{"compound": "the reaction AlH3Cl* + Rh(CO)2* → RhH(CO)2* + AlH2Cl* on Al/Rh-terminated RhAl(110)", "method": "r2SCAN+rVV10//rev-vdW-DF2", "remark": "the same calculation in rev-vdW-DF2 missed its lab check; the saddle has no imaginary mode on a rigid slab", "ETS − EIS, with the reactants adsorbed separately as the initial state [eV]": 1.17}
{"compound": "elementary step *Al(CH₃)₂ + *MoO₂Cl₂ → *Al(CH₃)₂Cl + *MoO₂Cl on the Mo(110) surface", "method": "RPBE//rev-vdW-DF2", "remark": "only an estimate, as no saddle converged", "ETS − EIS, with the reactants adsorbed separately as the initial state [eV]": 0.43}
{"compound": "reaction NH* + O* → OH* + N* on Ru(101̄1)", "method": "RPBE//rev-vdW-DF2", "ETS − EIS, with the reactants adsorbed separately as the initial state [eV]": 1.44}
{"compound": "surface reaction CH₂CHCH₂* + O* ⟶ CH₂CCH₂* + OH* on the Cu(111) slab", "method": "optB88-vdW//rev-vdW-DF2", "remark": "the same calculation in rev-vdW-DF2 missed its lab check", "ETS − EIS, with the reactants adsorbed separately as the initial state [eV]": 1.19}